{"formula": "Mg3ZrPd4", "sg": "P4/mmm", "case": "neutral Mg vacancy (14-fold site), 32-atom cell, from the pure elements", "xc": "BEEF-vdW", "E_f [eV]": 2.01}
{"formula": "Ba₃CaSr₂", "sg": "#65", "case": "Oᵢ× defect, 24-atom host supercell, chemical potentials taken from the elemental phases", "xc": "DFT (PBEsol)", "E_f [eV]": -5.13}
{"formula": "AlZn", "sg": "#129", "case": "Oᵢ× defect, 32-atom supercell, Al-rich conditions", "xc": "WC", "remark": "doubtful: it includes the strain energy of another functional's geometry", "E_f [eV]": -3.59}
{"formula": "Al₂LaSiZn", "sg": "#107", "case": "V(La)× defect, 25-atom host supercell, chemical potentials taken from the elemental phases", "xc": "BEEF-vdW", "remark": "doubtful: it includes the strain energy of another functional's geometry", "E_f [eV]": 3.18}
{"formula": "InGa5P6", "sg": "Pmm2", "case": "neutral P-on-Ga antisite (site 3 of 3), 24-atom cell, from the pure elements", "xc": "r²SCAN+D3(BJ)", "E_f [eV]": 3.13}
{"formula": "Al₆AsGaP₆", "sg": "#160", "case": "V(P)× defect (site 2 of 6), 42-atom host supercell, chemical potentials taken from the elemental phases", "xc": "optB86b-vdW", "remark": "doubtful: it includes the strain energy of another functional's geometry", "E_f [eV]": 3.50}
{"formula": "Cu2TeCl6", "case": "neutral Cu-on-Te antisite in a sheet, 36-atom cell, from the pure elements", "xc": "PET-OMat-S+D3(BJ) (machine-learned potential)", "E_f [eV]": 0.59}
{"formula": "Mg₄Sr₃Y", "sg": "#123", "case": "Mg(Sr)× defect (next to 8 Mg, 5 Sr and 1 Y), 32-atom host supercell, chemical potentials taken from the elemental phases", "xc": "DFT (PBEsol)", "E_f [eV]": 0.36}
{"formula": "F₆K₄Pb", "sg": "#167", "case": "Cuᵢ× defect, 44-atom host supercell, chemical potentials taken from the elemental phases", "xc": "DFT (PBEsol)", "remark": "doubtful: the cell, or its vacuum, may be too small for this result", "E_f [eV]": 2.66}
{"formula": "Ca6AuAg", "sg": "I4/mmm", "case": "neutral Ar interstitial, 32-atom cell, from the pure elements", "xc": "DFT (PBEsol)", "remark": "doubtful: it relaxed to a cell whose proportions differ from the given one's by over 8%", "E_f [eV]": 2.40}
{"formula": "Ga₈PtY₂", "sg": "#123", "case": "V(Pt)× defect, 44-atom host supercell, chemical potentials taken from the elemental phases", "xc": "DFT (PBEsol)", "E_f [eV]": 2.52}
{"formula": "BaSr2Hf3O9", "sg": "P4/mmm", "case": "neutral Hf vacancy (site 2 of 2), 30-atom cell, from the pure elements", "xc": "PET-OMat-S (machine-learned potential)", "E_f [eV]": 16.76}